Calculated properties

With r2SCAN, we obtain for interstitial Cu at the Σ5 (210)[001] symmetric tilt grain boundary in diamond-cubic Si (most stable site, charge +1, one solute atom per 0.99 nm²) (remark: no finite-size charge correction) a distance between the copper solute and its closest silicon neighbor of 2.50 Å, a Q_Bader(Cu solute) of 0.18 e and a V_Voronoi of the Cu solute of 18.0 Å3.

Calculations on Cu substituting for Mo at the tetragonal MoSi2(110)/Ti-terminated TiN(111) coincidence interface (most stable solute position, Γ = 1/0.71 atoms/nm², 4:9 interface supercell, twisted by 0.1°, TiN lattice strained 0.9% and 0.6%) with r2SCAN (remark: an idealized interface, with no sites tried inside the TiN) yield a distance between the copper solute and its closest silicon neighbor of 2.32 Å, a distance between the copper solute and its closest titanium neighbor of 2.62 Å, a distance between the copper solute and its closest molybdenum neighbor of 2.93 Å, a Q_Bader(Cu solute) of -0.47 e, a Hirshfeld magnetic moment on the Cu solute atom of 0.00 Bohr magnetons and a V_Voronoi of the Cu solute of 13.4 Å3.